Within PBEsol, Cd2SnSiAsSb3 (No. 1) is found to have an average volume per atom of 30.3 Å^3/atom.
Mg2Y2LuIn (No. 164) (-1.5% biaxial strain in the (0001) plane) was studied in rev-vdW-DF2, where its average volume per atom equals 25.4 Å^3/atom.
Ba6SSe3Te2 (No. 12) was studied in PET-OMAD-S+D3(BJ) (machine-learned potential), where its K_0 equals 40 GPa.
Within HISS, In2Al2NP3 (No. 25) (+3% uniaxial strain along [010]) is found to have a calculated smallest direct gap of 1.230 eV, a ΔE vs. the undeformed cell of 7.833 meV/atom and a uniaxial tensile stress (negative in compression) of 4.212 GPa.
SnSi3 (No. 160) was studied in r2SCAN, where its calculated VBM–CBM gap equals 0.34 eV.
Within HSE06, chalcostibite CuSbS2 (-2.4% uniaxial strain along [010]) is found to have a calculated VBM–CBM gap of 1.75 eV. When unstrained CuSbS2 (Pnma) is measured, the band gap is 1.5 eV (approximate).
MgCd3S2Te2 (Pm) was studied in r2SCAN, where its electron effective mass m* equals 0.15 m0.
Within PBEsol, SrNbO2 (R-3m) is found to have an E_form of -2.08 eV atom⁻¹.